DFT-PBEsol predicts that YAs3O8 [Cm] has an electron effective mass m* of 1.69 m_e.
PET-MAD-S 1.6+D3(BJ) (machine-learned potential) predicts that ordered Hf0.5Ti0.5S2 [P2/m] has an enthalpy of formation of -1.7 eV atom⁻¹.
DFT-PBE predicts that SnGe [I-4m2] (+1% biaxial strain in the (110) plane) has an out-of-plane strain ε_⊥ for the (110) orientation of -0.664 %.
DFT-PBE gives WVO4 [Cmmm] a total magnetic moment per atom of 0.4 μB per atom.